Relaxed structures from a DFT study of Sb on N's site in AlN (P63mc)

They can include metastable forms, forms that only their symmetry keeps from distorting, and reference structures, such as a clean host or a free molecule. Many lattices were held, and may come from another functional. Learned potentials proposed many of the starting structures, and made any amorphous part.

A supercell with the defect (80 Al, 79 N and 1 Sb atoms, charge +2), relaxed in HSE06:
160
Lattice="-12.4285 0 0 6.2142 -5.3817 9.9579 -1.5536 13.4542 0" pbc="T T T"
Al -6.219 1.798 0.026
Al -3.106 1.801 0.024
Al -4.654 4.48 0.009
Al -1.559 4.469 0.009
Al -3.107 7.178 0.006
Al -10.867 9.881 0.006
Al -7.748 9.889 0.01
Al -1.563 9.874 0.01
Al -3.123 12.547 0
Al -12.435 12.555 0.006
Al -9.328 12.557 0.024
Al -6.213 12.569 0.003
Al -10.702 6.182 1.538
N -10.857 4.353 1.728
N -9.195 7.228 1.724
N -10.875 -0.913 1.899
N -7.766 -0.905 1.917
N -4.651 -0.887 1.903
N -1.561 -0.911 1.895
N -9.312 1.763 1.895
N -6.216 1.796 1.92
N -3.103 1.799 1.917
N -0.007 1.761 1.889
N -7.773 4.487 1.892
N -4.655 4.482 1.91
N -1.541 4.485 1.913
N -6.182 7.178 1.883
N -3.073 7.176 1.9
N -1.539 9.845 1.902
N -10.868 9.853 1.907
N -7.745 9.88 1.897
N -4.649 9.867 1.897
N 0.129 7.104 2.054
Al -10.873 0.879 2.481
Al -7.758 0.886 2.499
Al -4.658 0.902 2.501
Al -1.565 0.881 2.489
Al -9.31 3.552 2.46
Al -6.214 3.587 2.497
Al -3.107 3.583 2.507
Al 0.001 3.551 2.457
Al -7.734 6.285 2.456
Al -4.646 6.276 2.48
Al -1.567 6.253 2.537
Al -9.294 8.984 2.461
Al -6.201 8.97 2.478
Al -3.103 8.97 2.495
Al 0.015 9.002 2.54
Al -10.872 11.659 2.498
Al -7.753 11.674 2.491
Al -4.667 11.659 2.494
Al -1.558 11.661 2.481
Sb 1.366 6.379 4.024
N -9.326 -1.785 4.394
N -3.126 -1.796 4.399
N -6.189 -1.745 4.396
N -0.026 -1.745 4.376
N -7.747 0.882 4.401
N -4.661 0.915 4.413
N -1.599 0.873 4.391
N 1.553 0.887 4.386
N -9.306 3.516 4.37
N -0.083 3.468 4.361
N -6.233 3.589 4.402
N -3.122 3.593 4.41
N -7.722 6.294 4.367
N -4.692 6.272 4.374
N -1.692 6.299 4.422
N -6.216 8.971 4.382
N -3.123 8.98 4.399
N -9.266 9.103 4.365
N -0.086 9.094 4.425
Al -7.767 -0.902 4.974
Al -4.652 -0.868 4.993
Al -1.581 -0.898 4.968
Al 1.548 -0.901 4.979
Al -9.297 1.732 4.976
Al -0.041 1.707 4.965
Al -6.214 1.798 4.992
Al -3.116 1.804 4.989
Al 1.501 4.104 5.03
Al -7.787 4.49 4.971
Al -4.68 4.488 4.973
Al -1.567 4.487 4.986
Al -6.186 7.183 4.976
Al -3.215 7.189 4.997
Al -9.034 7.412 5.03
Al -7.719 9.944 4.968
Al -4.676 9.87 4.976
Al 1.545 9.889 4.998
Al -1.625 9.966 4.997
Al -0.429 7.433 5.209
N -6.219 -3.596 6.864
N -3.115 -3.603 6.868
N -0.019 -3.575 6.893
N 3.097 -3.584 6.893
N -7.778 -0.895 6.875
N -4.659 -0.893 6.924
N -1.548 -0.904 6.859
N 1.55 -0.899 6.88
N -6.203 1.791 6.928
N -3.105 1.798 6.92
N 0.013 1.793 6.861
N 3.112 1.793 6.878
N -7.781 4.489 6.873
N -4.677 4.499 6.873
N -1.547 4.501 6.878
N 1.543 4.474 6.86
N -9.329 7.188 6.86
N -6.232 7.176 6.875
N -3.132 7.18 6.893
N -0.075 7.225 6.997
Al -6.241 -1.809 7.438
Al -3.081 -1.817 7.432
Al -1.525 0.879 7.43
Al -3.113 3.624 7.432
Al 1.52 6.293 7.444
Al -0.001 -1.784 7.481
Al 3.101 -1.788 7.476
Al -7.775 0.887 7.462
Al -4.648 0.895 7.475
Al 1.559 0.891 7.466
Al -6.221 3.606 7.456
Al -0.022 3.579 7.48
Al 3.114 3.583 7.479
Al -7.772 6.273 7.48
Al -4.682 6.285 7.484
Al -1.604 6.272 7.534
Al -6.22 8.968 7.467
Al -3.118 8.971 7.485
Al -0.016 9.027 7.54
Al 3.094 8.991 7.487
N -6.26 -1.839 9.324
N -3.056 -1.84 9.316
N -1.488 0.874 9.312
N -3.095 3.651 9.32
N 1.546 6.274 9.343
N -4.663 -4.49 9.365
N -1.542 -4.497 9.378
N 1.554 -4.463 9.412
N 4.644 -4.499 9.371
N 0.011 -1.797 9.377
N 3.11 -1.792 9.376
N 1.578 0.891 9.365
N 4.668 0.89 9.382
N -6.213 3.595 9.378
N 0.003 3.586 9.366
N 3.111 3.586 9.369
N -7.776 6.276 9.369
N -4.669 6.281 9.378
N -1.562 6.287 9.405
N -4.626 0.879 9.511
Al -4.657 -1.085 9.804
Al -2.943 1.886 9.801
Al -1.537 -0.908 9.943
Al -6.256 1.823 9.862
Al 0.039 1.79 9.948
Al -6.229 -3.627 9.954
Al -3.093 -3.622 9.956
Al 1.555 4.489 9.957
